DFT results

r²SCAN gives ScRh$_2$Si in Cmcm, no. 63 a V/N of 14.9 Å³/atom.